DFT results

ZrGe2SiTe8 [C2/m] | r2SCAN | mean density of states in a window of roughly ±0.4 eV centred on E_F: 0.524 states/eV per atom
Y2GeO5 [C2/c], (100) plane strained biaxially by +1.2% | PET-OMat-S (machine-learned potential) | strain energy E_s: 1.497 meV/atom | mean in-plane stress σ_∥ (positive = tensile): 1.324 GPa